Calculated properties

[DFT (PBEsol)] C1 Ga1 Hf2 (P6_3/mmc, No. 194): mean atomic volume = 16 Å^3/atom
[r2SCAN meta-GGA] K1 Sc1 Te2 (I4_1/amd, No. 141): mean atomic volume = 32 Å^3/atom
[r2SCAN+rVV10] PbS2 (I4/mcm), (112) surface: surface energy σ = 0.4 J/m2
[r2SCAN meta-GGA] In1 Lu2 Pd2 (P4/mbm, No. 127): density ρ = 10.82 g/cm³, E_compound − E_competing phases = -14 meV atom⁻¹, cohesive energy of the solid = 4.76 eV atom⁻¹, density of states at the Fermi level = 0.45 per eV per atom
[r2SCAN meta-GGA] CoOs3As8 (C2/m) (remark: the magnetic order is undecided): magnetization M = 0.1 μ_B/atom
[r2SCAN meta-GGA] N1 Th8 (Fm-3m, No. 225), no spin: density ρ = 11.73 g/cm³, cohesive energy of the solid = 6.11 eV atom⁻¹, density of states at the Fermi level = 0.956 per eV per atom
[r2SCAN+rVV10] Al1 N3 Sr3 (C2/m, No. 12): density ρ = 4.70 g/cm³, E_compound − E_competing phases = 28 meV atom⁻¹, cohesive energy of the solid = 4.47 eV atom⁻¹
[HSE06 hybrid DFT] Ba2Sr(O2)3 (C2/m): theoretical min. direct gap = 3.96 eV, theoretical band gap including spin-orbit coupling = 3.95 eV
[HSEsol] O4 Rh1 Ta1 (Pbcn, No. 60): theoretical min. direct gap = 2.16 eV, theoretical band gap including spin-orbit coupling = 2.15 eV, density ρ = 8.92 g/cm³, E_compound − E_competing phases = 44 meV atom⁻¹
[r2SCAN meta-GGA] Na2 O5 Se2(001) slab (P2_1/m, No. 11): ionization potential = 6.2 eV
[HSE06 hybrid DFT] dialuminium titanium pentaoxide (Pnma, No. 62): theoretical Eg = 5.8 eV
[HSE06 hybrid DFT] C1 Li1 N3 Si3 (Cmc2_1, No. 36): theoretical Eg = 5.0 eV